First-principles data

ωB97M-V//ωB97X-D3(BJ) run on the gas-phase dissociation SiH2(AsH3)⁺ (rearranged) → SiH2⁺ + AsH3 (remark: not checked against measurements) finished: ΔE_diss(0 K) = 2.66 eV
ωB97M-V//ωB97X-D3(BJ) run on the gas-phase dissociation TaClBr4⁻ → TaClBr3⁻ + Br (remark: not checked against measurements; far from the other functionals) finished: ΔE_diss(0 K) = 3.47 eV
ωB97M-V//ωB97X-D3(BJ) run on gas-phase dissociation SeI4⁻ (rearranged) → SeI3⁻ + I (remark: not checked against measurements) finished: ΔE_diss(0 K) = 0.62 eV
ωB97M-V//ωB97X-D3(BJ) run on W(CF3)F5⁻(g) → WF5(g) + CF3⁻(g) (remark: not checked against measurements) finished: ΔE_diss(0 K) = 3.70 eV
ωB97M-V//ωB97X-D3(BJ) run on gas-phase dissociation TaCl4(OPh)⁺ → TaCl3(OPh) + Cl⁺ (remark: not checked against measurements) finished: ΔE_diss(0 K) = 8.42 eV
ωB97M-V//ωB97X-D3(BJ) run on dissociation of isolated WO⁻ to the W⁻ + O limit (remark: not checked against measurements; includes a large, rough spin-orbit shift) finished: ΔE_diss(0 K) = 7.24 eV
ωB97M-V//ωB97X-D3(BJ) run on gas-phase dissociation CuEt⁺ → Cu + C2H5⁺ (remark: not checked against measurements) finished: ΔE_diss(0 K) = 2.17 eV
ωB97M-V//ωB97X-D3(BJ) run on Fe(CO)2(NO)2⁻(g) → Fe(CO)2(NO)⁻(g) + NO(g) (remark: not checked against measurements; spin-contaminated; a ground state's spin is unsure) finished: ΔE_diss(0 K) = 1.55 eV